Within ωB97M-V/SMD//B3LYP-D4, the reaction of the HF2⁻ anion with YF2(H2O)–OY(OH)2(H2O) (model compound for Y2O3) that cleaves the Y–O linkage in water (3 further explicit waters, etchant at 1 mol/L, a path on which the metal first binds the new group) (remark: this method missed its lab check; another path, with a much lower barrier, may be taken instead; the metal has fewer neighbors than in many solids, so may react far more easily than its film; the metal may hold too few waters; ωB97M-V's barriers on metals are below measured ones; forms with a further bridge, which can be much lower, were left out) is found to have a gas-phase electronic part of the Gibbs energy barrier at 25 °C of 18.8 kJ/mol, a continuum solvation part of the Gibbs energy barrier at 25 °C of 31.4 kJ/mol, a zero-point part of the Gibbs energy barrier at 25 °C of -12.0 kJ/mol, a thermal enthalpy part of the Gibbs energy barrier at 25 °C of 5.2 kJ/mol and an entropic (-TΔS) part of the Gibbs energy barrier at 25 °C of -14.7 kJ/mol.

Within PBEsol on HSE06 geometries, an O vacancy with added 2 H (charge -2; 1.1 Å into the amorphous HfO2 from the interface; nearest its centre are H at 0.9 Å, H at 1.1 Å and Hf at 1.6 Å) in a stack of amorphous HfO2 on amorphous SiO2 (remark: atoms' shifts narrowly missed their lab check; one small model of the interface) is found to have an initial-state O 1s binding-energy shift caused by the defect (one atom 3.0 Å from the defect's centre) of -0.74 eV, an initial-state Hf 4f binding-energy shift caused by the defect (one atom 3.0 Å from the defect's centre) of -0.31 eV, an initial-state O 1s binding-energy shift caused by the defect (mean over 2 atoms 3.1 Å from the defect's centre, the 3rd highest in value of 3 sorts there) of -0.62 eV, an initial-state O 1s binding-energy shift caused by the defect (one atom 3.1 Å from the defect's centre, the 2nd highest in value of 3 sorts there) of -0.54 eV, an initial-state O 1s binding-energy shift caused by the defect (one atom 3.1 Å from the defect's centre, the highest in value of 3 sorts there) of -0.36 eV and an initial-state O 1s binding-energy shift caused by the defect (one atom 3.2 Å from the defect's centre) of -0.76 eV.

Within CCSD(T)//ωB97X-D3(BJ), the gas-phase dissociative ionization e⁻ + Nb(O)HEt2 → NbHEt2⁺ + O + 2 e⁻ (remark: not checked against measurements; some of this molecule's thresholds have a large triples correction) is found to have a thermochemical threshold energy at 0 K of 14.25 eV.

Ca_Zn substitutional defect at the 180° DW on (21-30) in wz-ZnO (an IDB* with a kink every 2½ cells, whose step moves those kinks, charge 0, one defect per 89 Å² of wall) was studied in LDA on r2SCAN+rVV10 geometries (remark: not checked against measurements), where its barrier for the wall to step through the defect (easier direction) equals 0.390 eV, its barrier for the wall to step through the defect (harder direction) equals 0.394 eV, its highest overall climb for the wall to pass the defect (easier direction) equals 0.639 eV, its highest overall climb for the wall to pass the defect (harder direction) equals 0.693 eV and its barrier for the same area of wall without the defect equals 0.524 eV.

an excess Ti atom in non-crystalline HfAl2O5 (charge +2, Fermi level at mid-gap, mean over cells' lowest sites) was studied in PBEsol on r2SCAN geometries (remark: not checked against measurements; a learned potential made the glass; the glass settled further in some cells; this method may prefer other sites), where its solution energy (against bulk Ti) equals -1.01 eV and its solution energy (against a free Ti atom) equals -6.83 eV.

C_Al-Ga_Al in sapphire (alumina) (charge 0, spin 1/2, about C1 symmetry, nucleus: Al with 6 O at 1.75 to 2.17 Å, 3.15 Å from the atom with the most spin, mean of 2 alike) was studied in HSE (remark: this charge is never the stable one; the isotropic part lacks core polarization), where its isotropic ²⁷Al hyperfine coupling a equals 14.2 MHz and its axial ²⁷Al hyperfine coupling b (A∥ = a + 2b) equals 1.39 MHz.

The reaction O-H* + SiH3(NiPr2) → O-SiH3* + HNiPr2 (first ligand exchange) on hydroxylated wurtzite ZnO(10-10), with 3.0 terminal OH, 3.0 bridging OH and 3.0 H2O per nm² (1.34 nm² cell) was studied in r2SCAN+rVV10, where its length of the new Si-O bond in the product equals 1.76 Å.

the dissociation of adsorbed AlH(CH3)2 into adsorbed AlH(CH3) and CH3 on the Al/Ir-terminated IrAl(110) surface already bearing 7.8 CH3 per nm² (1.02 nm² cell) was studied in harmonic transition-state theory on r2SCAN+rVV10//rev-vdW-DF2 (remark: the same calculation in rev-vdW-DF2 missed its lab check on clean surfaces' barriers; an adsorbed state may be short-lived; the saddle has no imaginary mode on a rigid slab; the surface itself rearranges; the layer rearranges into a higher form than its reference, and a lower one may exist), where its log10 of the forward rate constant in s⁻¹ (200 °C) equals -8.4, its log10 of the forward rate constant in s⁻¹ (300 °C) equals -5.2 and its log10 of the forward rate constant in s⁻¹ (400 °C) equals -2.9.

Ge on Y's site next to interstitial O in cubic Y2O3 [Ia-3] (charge 0, spin 1/2, on the Y site with 6 O at a mean 2.28 Å, about C1 symmetry, nucleus: Ge with 4 O at 1.75 to 1.81 Å, part of the defect, 3.83 Å from the atom with the most spin) was studied in DD-PBE0 on HSE06 geometries (remark: this charge is never the stable one), where its quadrupole coupling eQVzz/h of ⁷³Ge equals 31.7 MHz and its net spin on the atom (in its Voronoi cell) equals 0.010 electrons.

The removal of one surface atom as InBr(g) on Br-covered InP(110) at a coverage of 4.1 Br atoms/nm², starting from the clean surface (1.47 nm² cell) was studied in r2SCAN+rVV10 (remark: not checked against measurements; a rebuilt layer, which a real surface needn't reach; an upper bound), where its removal energy (at the easiest site found, with any ligands taken from the surface) equals 3.26 eV.

A C atom (bonded to 3 H and C) of intact adsorbed acetic acid on clean (111) surface of Cu2O (coverage 0.81 per nm²) was studied in r2SCAN ΔSCF on r2SCAN+rVV10 geometries (remark: its lab check passed, but had no case like this; another termination may be more stable; the surface is metastable, as it has a lower form; includes a rearrangement of the slab; less sure, as electrons probably drifted into a level that the hole pulls down), where its core-level C 1s binding energy (from the vacuum level of the adsorbate-free surface, calibrated to one measured line) equals 291.14 eV.

Within harmonic transition-state theory on RPBE//rev-vdW-DF2, SiH4* → SiH3* + H* on Ru(10-15) precovered with 5.9 Si/nm² (1.35 nm² cell) (remark: no saddle was found on the path) is found to have a log10 of the backward rate constant in s⁻¹ (300 °C, per site at unit coverages) of 4.8 and a log10 of the reaction probability per collision from the gas (300 °C) of 0.0.

Within r2SCAN with semicore states, an O atom (bonded to 1 In and 2 Zn at 1.88 to 2.10 Å) in amorphous In-Zn oxide (In:Zn = 1:2) (defect-free, quenched sample 4) (remark: such values missed their lab check; a learned potential made the glass) is found to have a quadrupole coupling C_Q of ¹⁷O of 2.93 MHz.

Within RPBE on rescaled rev-vdW-DF2 geometries, a single Mg-for-Ta substitution 3.3 Å deep in the N-terminated ε-TaN(10-11) slab (remark: the same calculation in rev-vdW-DF2 missed its lab check on pure metals) is found to have a substitution energy (Mg taken from solid Mg, Ta returned to solid Ta) of 1.84 eV.

Within RPBE, B at the coincidence interface of Cu(111) with Al-terminated α-Al2O3(0001) (one solute atom per 0.72 nm², matched at 13:4 surface cells, rotated by 13.9°, Al2O3 strained by -4.2% and -4.2%) (remark: not checked against measurements; an idealized interface, with no sites tried inside the Al2O3; the cell's two interfaces act on each other across the thin layer; a lower, rearranged form isn't counted) is found to have a segregation energy from an interstitial site in bulk Cu (negative if bound) (most stable site) of -2.24 eV.

Within harmonic transition-state theory on optB88-vdW//rev-vdW-DF2, the reaction SiH3Cl* → SiH3* + Cl* on Ru/Si-terminated CsCl-type RuSi(110) precovered with 6.2 CO per nm² (0.97 nm² cell) (remark: the same calculation in rev-vdW-DF2 missed its lab check on clean surfaces' barriers; it may split as it lands) is found to have a log10 of the forward rate constant in s⁻¹ (200 °C) of 4.0, a log10 of the forward rate constant in s⁻¹ (300 °C) of 5.5 and a log10 of the forward rate constant in s⁻¹ (400 °C) of 6.5.

Within LDA, monoclinic P21/c ZrO2 co-doped with Zn (6.25%) and Mo (6.25%) on the cation sublattice (stress-free, one quasi-random Zr28Zn2Mo2O64 cell) (remark: not checked against measurements) is found to have an energy relative to the polar Pca21 phase of -32.9 meV per formula unit.

P42/nmc tetragonal Hf0.5Zr0.5O2 containing 3.12% lanthanum and 3.12% phosphorus on the metal sites (stress-free, one quasi-random Hf15Zr15LaPO64 cell) was studied in GGA-PBEsol (remark: the same calculation in r2SCAN+rVV10 missed its lab check; the tetragonal cell is distorted, and is tetragonal only on average; linear only in small fields), where its mean static permittivity (at fixed strain) equals 42.2, its lowest principal static permittivity (at fixed strain) equals 23.6, its middle principal static permittivity (at fixed strain) equals 47.6 and its highest principal static permittivity (at fixed strain) equals 55.3.

Within r²SCAN, interstitial H (charge -1) in non-crystalline In-Zn oxide of metal composition In:Zn = 2:1 (remark: not checked against measurements; a learned potential made the glass; without the cell's charged background, about 0.2 eV higher per unit of positive charge; with the core hole its sign may differ; some sites may ionize in a larger cell; some sites aren't minima in HSE06; some sites include a lasting rearrangement of the glass; most sites probably have a lower form) is found to have an initial-state O 1s binding-energy shift (averaged over the O within 4 Å of the defect, relative to the same atoms without it, mean over 33 sites) of -0.06 eV, an initial-state O 1s binding-energy shift (averaged over the O within 4 Å of the defect, relative to the same atoms without it, lowest of 33 sites) of -0.19 eV and an initial-state O 1s binding-energy shift (averaged over the O within 4 Å of the defect, relative to the same atoms without it, highest of 33 sites) of 0.16 eV.

the reaction Mo((CH3)3CN)2(N(CH3)2)2* → Mo((CH3)3CN)(N(CH3)2)2* + (CH3)3CN* on Mo(321) precovered with 5.4 CH3 per nm² (1.67 nm² cell) was studied in r2SCAN+rVV10//rev-vdW-DF2 (remark: the same calculation in rev-vdW-DF2 missed its lab check on clean surfaces' barriers; the barrier may be far too high, as the path may not begin at the reactant's lowest pose; the layer rearranges into a higher form than its reference, and a lower one may exist; the search may have missed a lower arrangement of the layer; no saddle was found on the path; the clean surface's value is doubtful), where its energy of the proposed path's top less that on the clean surface, both relative to the gas equals 3.47 eV.

a shorted metal-ferroelectric-metal structure of Pca2_1 Hf0.5Zr0.5O2(001) with N-terminated TiN(111) as top and bottom electrodes (8 cation planes thick, ordered alloy, rock-salt TiN strained to fit the film, abrupt single-domain model, polarization counted from cubic fluorite, with 1/2 O removed for each outermost cation at its top interface, polarized away from the top interface) was studied in RPBE on r2SCAN+rVV10 geometries (remark: not checked against measurements), where its out-of-plane electric field in the film (negative if it opposes the polarization) equals 10.2 MV/cm.

Within HSE, defect complex of an oxygen vacancy and an added nitrogen atom near the a-SiO2/a-InGaZnO4 heterointerface (model 2) (1.2 Å into the amorphous InGaZnO4 from interface 1) (remark: one site in one model; the glass itself may hold the carrier; the defect moves or rebonds away from this site; an unsure charge correction; its depth differs with its charge; this method missed its lab check) is found to have a transition level above valence band of amorphous InGaZnO4 (+4/+1) of 1.90 eV and a transition level above valence band of amorphous InGaZnO4 (+4/0) of 1.94 eV.

Within r2SCAN+rVV10, the reaction Hf(OCH3)* + F* + Si(CH3)3(OCH3)(g) → Hf(OCH3)2* + SiF(CH3)3(g) at a top Hf atom (originally bonded to 6 F) on HfF4(-111) surface (1.78 nm² cell) (remark: not checked against measurements; a state may be metastable) is found to have a reaction energy of the ligand's uptake of -0.32 eV.

In_Ga-Zn_Ga in wurtzite gallium nitride (charge -1, atom: In with 4 N at 2.08 to 2.12 Å, part of the defect) was studied in r2SCAN ΔSCF (remark: such values missed their lab check, which had only other elements), where its core-level In 3d binding-energy shift (relative to In on Ga's site at charge 0) equals -0.48 eV, its initial-state part of the In 3d shift (relative to In on Ga's site at charge 0) equals -0.47 eV and its final-state (screening) part of the In 3d shift (relative to In on Ga's site at charge 0) equals -0.01 eV.

An ordered monolayer of the carboxylic acid C5H10O2 (R-COOH → RCOO* + ½ H2, R = butyl) on bare Ti(0001) (3.85 molecules per nm², 2 per cell) was studied in rev-vdW-DF2 (remark: this kind of calculation missed its lab check; r2SCAN+rVV10's magnetism here may be an artefact; such tilts were far too large; a carboxylate has bent over, and binds through its carbon too; without spin, though the layer may be magnetic), where its mean tilt of the tails from the surface normal equals 48 degrees.

the aqueous redox pair [Cu(H2PO4)2(H2O)4] / [Cu(H2PO4)2(H2O)]⁻ + 3 H2O (ligand, in any protonation state: phosphate) was studied in ωB97M-V/SMD//B3LYP-D4 with no outer waters and a literature proton hydration energy (remark: this method missed its lab check; the method's mean absolute error on like measurements is 0.49 V), where its standard reduction potential vs SHE equals 0.44 V.

Within r²SCAN, interstitial H near the interface of pseudomorphic Ge on Si(001) (0.0 Å into the Si from interface 1, bonded to 1 Ge + 1 Si at charge +1, bonded to 1 Si at charge -1) (remark: one site in one model; one charge is only metastable; the same calculation in HSE06 missed its lab check) is found to have a transition level above valence band of Ge (+1/0) of -0.02 eV, a transition level above valence band of Ge (+1/-1) of -0.28 eV and a transition level above valence band of Ge (0/-1) of -0.53 eV.

V_O with added H near the a-Al2O3/a-SiO2 interface (2.1 Å into the amorphous Al2O3 from interface 1) was studied in TASK (remark: one site in one model; one charge is only metastable; the glass itself may hold the carrier; the passivant doesn't stay bonded at the defect; its depth differs with its charge; the same calculation in HSE06 missed its lab check), where its transition level above valence band of amorphous Al2O3 (+2/+1) equals -0.58 eV.

Within HISS + transition-state theory with r2SCAN prefactors, interstitial H in amorphous In-Ga-Zn oxide (In:Ga:Zn = 10:1:1) (177-atom sample no. 6) (remark: a learned potential made the glass; the activation energy is too high, to judge by measurements) is found to have an activation energy of the defect's diffusivity (charge +1, 100 to 400 °C) of 1.35 eV and a log10 of the diffusivity's Arrhenius prefactor in cm²/s (charge +1, 100 to 400 °C) of -0.4.

the attack of HF2⁻ on Si(OH)3-OGa(OH)2(H2O) (a cluster representing gallium silicate) that breaks the Si–O bond in water (3 further explicit waters, etchant at 1 mol/L, a second alternative to the lowest path found, associative path) was studied in ωB97M-V/SMD//B3LYP-D4 (remark: this method missed its lab check; the metal has fewer neighbors than in many solids, so may react far more easily than its film; the metal may hold too few waters; forms with a further bridge, which can be much lower, were left out), where its Gibbs energy barrier at 25 °C (largest rise from the reactants or any minimum reached first) equals 49.8 kJ/mol.

Within rev-vdW-DF2, Al(CH3)3 adsorbed on Al-terminated RuAl(100) precovered with 13.0 F per nm² (1.07 nm² cell) (remark: the surface itself rearranges; the layer rearranges into a higher form than its reference, and a lower one may exist) is found to have a net Bader charge on the adsorbate of 0.17 e, a work function change on adsorption of -1.57 eV and a highest harmonic wavenumber of the adsorbate of 3044 cm-1.

outward H diffusion at stepped Rh(211) (the most weakly bound atom of an adsorbed layer of 15.5 H atoms/nm² (11 per cell), with the others left on the surface, from its most stable site 2.15 to 4.3 Å deep to that up to 2.15 Å deep) was studied in rev-vdW-DF2 (remark: not checked against measurements), where its overall barrier (without zero-point energy) equals 0.37 eV, its zero-point correction to the barrier equals 0.08 eV and its rate prefactor (300 °C) equals 5.9e+12 s⁻¹.